Ta2Sn4Pt2PSe15 (space group Cm, No. 8), close pair by HSE (remark: doubtful: it includes the strain energy of another functional's geometry) -> E_int of the pair (< 0 for attraction) -0.204 eV
Co2AgCu (11-20) (space group R-3m, No. 166), 5.2 Å film by HSE (remark: doubtful: it includes the strain energy of another functional's geometry) -> surface energy per unit area 1.01 J/m²
MgLu2Ge2 (1 0 0) (space group P4/mbm, No. 127), 14.1 Å film by r²SCAN -> mean nearest-neighbor separation 2.718 Å, distance between the top and bottom atomic planes of the slab 12.95 Å, separation of the closest pair of atoms 2.515 Å
Ta7In (space group Cmmm, No. 65) by HSE -> N(E) within ~0.4 eV of EF 0.642 states/eV per atom, G_VRH 72.23 GPa, Young's modulus (Voigt–Reuss–Hill average) 191.6 GPa, Poisson's ratio (Voigt–Reuss–Hill average) 0.326